[LAK on r²SCAN geometries] amorphous InGaZnO4 (cooled at 270 K/ps), O atom (bonded to 2 In and 1 Zn; 3.80 Å from the defect) at an O vacancy holding one H (charge +1; as H on metal; the missing O was bonded to 1 Ga and 3 Zn; nearest metals Ga at 1.8 Å, Zn at 2.1 Å, Zn at 2.3 Å, Zn at 2.8 Å and Zn at 2.9 Å) (remark: such values missed their lab check; a learned potential made the glass): ¹⁷O QCC (C_Q) = 4.73 MHz